r2SCAN meta-GGA run on ruthenium metal (space group P63/mmc, no. 194), isolated [10-10] nanowire with a diameter of 0.86 nm, made, 20 atoms per unit cell (remark: magnetic here, unlike the bulk, perhaps spuriously; functionals differ widely on its moments; a lower magnetic state may have been missed) finished: density of states at the Fermi level = 0.816 states/(eV atom)
r2SCAN meta-GGA run on amorphous phase of In-Ga-Zn-O with 2:1:1 cation stoichiometry, O atom (neighbours Zn at 2.01 Å (which has 4 O), In at 2.17 Å (5 O), In at 2.19 Å (5 O), In at 2.42 Å (5 O); 2.49 Å from the defect) at an O vacancy holding two H (charge 0; as two H on metals; the missing O was bonded to 2 In and 2 Zn; nearest metals Zn at 2.0 Å, In at 2.1 Å, In at 2.2 Å, Zn at 2.5 Å and Zn at 3.4 Å) (remark: not checked against measurements; a learned potential made the glass; with the core hole its sign may differ) finished: initial-state O 1s binding-energy shift (relative to its element's mean in the defect-free film) = 0.10 eV, initial-state O 1s binding-energy shift (relative to the same atom without the defect) = -0.41 eV
transition-state theory on optB88-vdW//r2SCAN+rVV10 run on amorphous Al2O3 with 7.2 OH per 100 Å² of surface, reaction O-H* + HfCl4 → O-HfCl3* + HCl at a full inhibitor layer of acetylacetone (enol) (bound by Hacac + OH* → C5H7O2* + H2O; 3.6 per nm²), A = 1.11 nm², P = 10 Pa (remark: not checked against measurements; one patch of a glass that a learned potential made; the slab has a lower form; with estimated vibrations) finished: log10 of the rate constant of the reaction from the adsorbed state in s⁻¹ (250 °C) = -9.3
ωB97M(2)//PBE0-D3(BJ) run on gas-phase reaction NbF4(NiPr2) → NbF4 + NiPr2 (remark: not checked against measurements) finished: bond dissociation enthalpy at 298 K = 312.3 kJ/mol